Simulation summary

Pt2Al [Fm-3m, cubic], Ir_Pt defect, 1 in 16 by HSE06 hybrid DFT => average DOS within approximately ±0.4 eV of the Fermi level 0.272 states/eV per atom
Hf2CuAs4 [P-4m2, tetragonal], neutral V_Cu defect, 28-atom cell by DFT (PBEsol) => average DOS within approximately ±0.4 eV of the Fermi level 0.251 states/eV per atom
Ba3SrAu4 [Im-3m, cubic], neutral V_Au defect, 32-atom cell by HSE06 hybrid DFT => average DOS within approximately ±0.4 eV of the Fermi level 0.657 states/eV per atom
MgZnGa6 [P4/mmm, tetragonal] by SG4 => average DOS within approximately ±0.4 eV of the Fermi level 0.365 states/eV per atom